Calculated properties

4H-SiC, N atom occupying a C lattice site complexed with a P atom occupying a C lattice site, 4H polytype, charge +1, spin 1/2, on the hexagonal site of C and the hexagonal site of C, about C1 symmetry, nucleus: C with 4 Si at 1.85 to 1.89 Å, 1.85 Å from the atom with the most spin | PBEsol on HSE06 geometries (remark: sensitive to the k-mesh) | isotropic ¹³C hyperfine coupling a 52.2 MHz | axial ¹³C hyperfine coupling b (A∥ = a + 2b) 1.76 MHz | net spin on the atom (in its Voronoi cell) 0.035 electrons